Calculated properties

GGA-PBEsol run on Mn2FeCo (Pmm2), +2% uniaxial strain along [001] (remark: doubtful) finished: mean density of states in a window of roughly ±0.2 eV centred on EF = 1.115 states/eV per atom, average band velocity magnitude at EF = 2.811 10⁵ m/s, total energy per atom referenced to zero strain = 5.599 meV per atom, uniaxial stress σ (positive in tension) = 8.742 GPa
GGA-PBEsol run on skutterudite IrP3 finished: atomic volume = 16.1 Å³ per atom
SevenNet-l3i5+D3(BJ) (machine-learned potential) run on monoclinic PbGeSi2O8 (No. 5) finished: E_form = -1.93 eV/atom
PET-OMat-S (machine-learned potential) run on tetragonal Mn5CdSe (No. 123), biaxially strained by -0.8% in the (001) plane finished: total energy per atom referenced to zero strain = 0.491 meV per atom, ⟨σ∥⟩ (tension positive) = -0.559 GPa